With RPBE, we obtain for interstitial B at the Σ7 (321)[-111] symmetric tilt grain boundary in bcc W (one B atom per 0.38 nm² of boundary, pulled along its normal at 0 K with the lateral lattice held, 60-site bicrystal 5.5 Å across at its narrowest with boundaries 13 Å apart, strain counted from the clean bicrystal's length, tension positive) a normal stress σ at a strain of 0% of -3.7 GPa, a normal stress σ at a strain of 3% of 8.2 GPa, a normal stress σ at a strain of 6% of 17.8 GPa, a normal stress σ at a strain of 9% of 25.4 GPa, a normal stress σ at a strain of 12% of 31.1 GPa and a normal stress σ at a strain of 15% of 33.8 GPa.
With r2SCAN, we obtain for a perfect crystal of bcc Mo (mode I loading normal to (310) at 0 K, fixed cross-section, no shear, slip suppressed by the minimum cell size, tension positive) a normal stress σ at a strain of 0% of -0.1 GPa, a normal stress σ at a strain of 3% of 12.6 GPa, a normal stress σ at a strain of 6% of 22.6 GPa, a normal stress σ at a strain of 9% of 30.6 GPa, a normal stress σ at a strain of 12% of 36.4 GPa and a normal stress σ at a strain of 15% of 39.9 GPa.
Calculations on a perfect crystal of fcc Ir (mode I loading normal to (113) at 0 K, fixed cross-section, no shear, slip suppressed by the minimum cell size, tension positive) with RPBE yield a normal stress σ at a strain of 18% of 45.2 GPa, a normal stress σ at a strain of 18.75% of 45.3 GPa, a normal stress σ at a strain of 19.5% of 45.2 GPa, a normal stress σ at a strain of 21% of 45.0 GPa, a normal stress σ at a strain of 24% of 44.1 GPa and a normal stress σ at a strain of 27% of 42.9 GPa.
With PBEsol, we obtain for substitutional Bi at the Σ5(310)[001] symmetric tilt grain boundary in fcc Cu (0.20 nm² of GB area per Bi atom, stretched perpendicular to the GB plane at 0 K, in-plane lattice parameters fixed, bicrystal of 40 sites, 3.6 Å minimum width, GBs 12 Å apart, strain measured from the undoped bicrystal length, tension taken as positive) (remark: not fully relaxed) a normal stress σ at a strain of 21% of 9.5 GPa.